Crystal	Case	Theory	Remark	q (E$_{VBM}$ ≤ E$_{F}$ ≤ E$_{CBM}$, In$_{0.5}$Ga$_{0.5}$As) [e]
interstitial O near the interface of Al2O3 on cation-terminated In0.5Ga0.5As(001)	9.0 Å into the In0.5Ga0.5As from interface 2, the lower cation-terminated (001) face of In0.5Ga0.5As against Al2O3, bonded to 1 As + 1 Ga at charge 0, bonded to 2 Ga + 2 In at charge -2	HSE	one site in one model; shallow levels aren't counted	0.00